Crystal & Space group & Case & Theory & Remark & Result \\
\hline
Pb2ZrO6 & Pbcn, No. 60 & - & hybrid DFT (HSE06) & - & calculated band gap 2.2 eV \\
CaMg4O5 & I4/m & - & DFT (r2SCAN) & - & bulk modulus 151 GPa \\
BaAl2SiO6 & R32 & - & DFT (r2SCAN) & - & volume 15 Å³ per atom \\
Ca4MgTe5 & R-3m, No. 166 & - & r2SCAN+rVV10 & - & binding energy of a hydrogen-like donor 61.0 meV; orbital radius of a hydrogen-like donor 9.2 Å; static permittivity that screens a point charge 12.8 \\
CsAgTe & P4/nmm & - & DFT (r2SCAN) & - & shear modulus 8 GPa; Young's modulus 21 GPa \\
Na2BeSiSe4 & C2, No. 5 & - & DFT (r2SCAN) & - & hole self-trapping energy 0.12 eV; depth of the self-trapped hole's level 0.79 eV \\
Mn(H2PO4)2 & C2/c & scheme: MBD-FI, parts: layers & HSE06+TS (on r2SCAN+U+rVV10's structures) & - & exfoliation energy in HSE06+TS 20.5 meV/Å² \\
Ti3Sn12OsO32 & Fmmm, No. 69 & - & r2SCANh & the magnetic order is undecided & largest atomic moment 1.03 μB; magnetisation 0.04 T \\
B6AsP5 & C222, No. 21 & - & DFT (r2SCAN) & - & bulk modulus 165 GPa \\
BeGa2GeAs4 & I-42m & (102) surface & DFT (r2SCAN) & - & surface energy 0.8 J/m² \\
Ca4HfO6 & R-3c, No. 167 & no spin & r2SCAN+U+rVV10 & - & density 4.88 g/cm³ \\
Cs2Te2 & Cmce & - & r2SCAN+rVV10 & - & shear modulus 7 GPa; Young's modulus 18 GPa \\